DFT results

At the HSE06 hybrid DFT level, a carbon vacancy neighboring antisite silicon on the carbon sublattice in 4H-SiC (minimum-energy configuration at every charge state) (remark: a charge isn't stable at this strain; not checked against measurements) shows a change in defect formation energy at +2% biaxial strain in the (001) plane for charge state +1, with the Fermi level at the VBM of -522 meV. At the HSE06 hybrid DFT level, an interstitial fluorine atom neighboring substitutional niobium on the hafnium site in monoclinic HfO₂ (minimum-energy configuration at every charge state) (remark: the supercell may bias an open shell's anisotropy; it may have changed its form; not checked against measurements) shows a change in defect formation energy at +2% biaxial strain in the (001) plane for charge state -1, with the Fermi level at the VBM of -28 meV.